{"compound": "F₅N₂P", "space_group": "P1", "method": "rVV10", "VRH shear modulus G [GPa]": 2.49, "Young's modulus (Voigt–Reuss–Hill average) [GPa]": 6.66, "Poisson's ratio νH in the Hill approximation": 0.336}